First-principles data

Bi2Sc2In2S9 (space group P21/m); r²SCAN+rVV10; shear modulus μ: 25 GPa; modulus of elasticity: 61 GPa
CsPaAs2 (space group P-3m1); DFT (r2SCAN); bulk modulus B_0: 40 GPa
L21 GaNi₂Ti(211) slab, NM calculation; DFT (r2SCAN); γ_surf: 2.15 J/m²
Ga₄Rh₃ (space group No. 123); BEEF-vdW; volume: 15.7 Å3/atom